Calculated properties

[r2SCAN] orthorhombic antipolar HfO2 (space group No. 61, Pbca) containing yttrium on 6.25% of its cation sites and charge-balancing oxygen vacancies on 1.56% of its O sites, in-plane cell vectors of the polar phase's (111) plane scaled by -2% biaxial strain, own orientation of lowest energy, one special quasi-random Hf30Y2O63 cell (remark: not checked against measurements): minimum pseudocubic lattice parameter = 5.009 Å, bpc (apc ≤ bpc ≤ cpc) = 5.051 Å, longest edge of the pseudocubic cell = 5.198 Å
[PBEsol] non-polar orthorhombic (Pbcn) Hf0.75Zr0.25O2 with Ti on 3.12% of the cation sites, stress-free, one quasi-random Hf23Zr8TiO64 cell (remark: not checked against measurements): minimum pseudocubic lattice parameter = 4.915 Å, bpc (apc ≤ bpc ≤ cpc) = 5.189 Å, longest edge of the pseudocubic cell = 5.698 Å
[PBEsol] HfO2 (Pca2₁) doped with Ti at 6.25% of the cation sublattice, in-plane cell vectors of the polar phase's (001) plane scaled by +1% biaxial strain, own orientation of lowest energy, one special quasi-random Hf30Ti2O64 cell (remark: not checked against measurements): minimum pseudocubic lattice parameter = 4.976 Å, bpc (apc ≤ bpc ≤ cpc) = 5.049 Å, longest edge of the pseudocubic cell = 5.271 Å
[LDA] P21/c HfO2 with 3.12% of the cations replaced by Ca and 6.25% by Ta, fully relaxed, single Hf29Ta2CaO64 SQS (remark: not checked against measurements): minimum pseudocubic lattice parameter = 5.048 Å, bpc (apc ≤ bpc ≤ cpc) = 5.142 Å, longest edge of the pseudocubic cell = 5.212 Å